Computed values

CrMo3WC5 (Amm2, No. 38); r²SCAN; E_form -0.1 eV/atom
BiCdRbBr6 (P312, No. 149); MS2 (remark: doubtful: it includes the strain energy of another functional's geometry); E_form -1.1 eV/atom